compound, system, method, remark, "energy change from the stoichiometric interface (relative to N2 and O2 at 0 K, uncorrected) [eV per N replaced]"
shorted MIM capacitor with a wurtzite Al₀.₆₇Sc₀.₃₃N(0001) dielectric and Al(111) electrodes, "8 cation planes thick, ordered alloy with zigzag chains of the rarer cation, fcc Al strained to fit the film, abrupt single-domain model, with 1 N removed and 1 O added for each outermost cation at its top interface, polarized away from the top interface", RPBE on r2SCAN+rVV10 geometries, not checked against measurements; an electrode reconstructed in the reference capacitor; includes any change in the interface's reconstruction, -2.45